Computed values

## K2NiF4-type O4Sr2V, +1% (001) biaxial strain
r2SCAN meta-GGA results
lattice strain Δd/d_0 of the (001) planes: -0.720 %

## FeMgPt2 (space group No. 123), +0.5% (001) biaxial strain
r2SCAN meta-GGA results
lattice strain Δd/d_0 of the (001) planes: -0.484 %

## BeHg4Se5 (space group No. 82), +1% (001) biaxial strain
r2SCAN meta-GGA results
lattice strain Δd/d_0 of the (001) planes: -1.348 %

## AgAt4In (space group No. 82), -1.6% (001) biaxial strain
r2SCAN meta-GGA results
lattice strain Δd/d_0 of the (001) planes: 1.825 %

## Ca3Se4Sn (space group No. 123), -1.6% (001) biaxial strain
HSE06 hybrid DFT results
lattice strain Δd/d_0 of the (001) planes: 0.525 %

## C2Mg (space group No. 136), +0.5% (001) biaxial strain
r2SCAN meta-GGA results
lattice strain Δd/d_0 of the (001) planes: -0.340 %

## Ba2FInO3 (space group No. 129), +2% (001) biaxial strain
r2SCAN meta-GGA results
lattice strain Δd/d_0 of the (001) planes: -1.848 %

## BaGeIr (space group No. 129), +1.5% (001) biaxial strain
GGA-PBEsol results
lattice strain Δd/d_0 of the (001) planes: -6.562 %

## MgO2Zn (space group No. 115), -4.5% (001) biaxial strain
r2SCAN meta-GGA results
lattice strain Δd/d_0 of the (001) planes: 6.151 %

## D022 Pd3Ta, +3% (001) biaxial strain
r2SCAN meta-GGA results
lattice strain Δd/d_0 of the (001) planes: -3.251 %

## CSi5Y8 (space group No. 82), +1.2% (001) biaxial strain
r2SCAN meta-GGA results
lattice strain Δd/d_0 of the (001) planes: -0.459 %

## CSi3 (space group No. 115), -0.8% (001) biaxial strain
GGA-PBEsol results
lattice strain Δd/d_0 of the (001) planes: 0.688 %

## CaLaRu2Sn2 (space group No. 99), +3% (001) biaxial strain
r2SCAN meta-GGA results
lattice strain Δd/d_0 of the (001) planes: -1.759 %

## chalcopyrite As2SnZn, -1% (001) biaxial strain
HSE06 hybrid DFT results
lattice strain Δd/d_0 of the (001) planes: 0.964 %

## Ag2PbS4Zn (space group No. 82), -1.5% (001) biaxial strain
r2SCAN meta-GGA results
lattice strain Δd/d_0 of the (001) planes: 2.268 %

## AgCuIn2Te4 (space group No. 121), +1% (001) biaxial strain
r2SCAN meta-GGA results
lattice strain Δd/d_0 of the (001) planes: -1.296 %

## CGe4Sn (space group No. 119), +1.5% (001) biaxial strain
r2SCAN meta-GGA results
lattice strain Δd/d_0 of the (001) planes: -1.168 %

## Cd2CsP2Rb (space group No. 99), +0.8% (001) biaxial strain
HSE06 hybrid DFT results
lattice strain Δd/d_0 of the (001) planes: -0.794 %

## Cd2SSe (space group No. 141), +1.5% (001) biaxial strain
r2SCAN meta-GGA results
lattice strain Δd/d_0 of the (001) planes: -1.136 %

## P2SnZn (space group No. 115), +0.8% (001) biaxial strain
r2SCAN meta-GGA results
lattice strain Δd/d_0 of the (001) planes: -0.789 %

## CuAl2-type NiTa2, -3% (001) biaxial strain
r2SCAN meta-GGA results
lattice strain Δd/d_0 of the (001) planes: 2.287 %

## Al3MnRh2 (space group No. 123), +0.75% (001) biaxial strain
r2SCAN meta-GGA results
lattice strain Δd/d_0 of the (001) planes: -0.805 %

## AlAs2In2N (space group No. 119), +0.5% (001) biaxial strain
r2SCAN meta-GGA results
lattice strain Δd/d_0 of the (001) planes: -0.581 %

## Mg5S4Te (space group No. 119), +1% (001) biaxial strain
r2SCAN meta-GGA results
lattice strain Δd/d_0 of the (001) planes: -1.555 %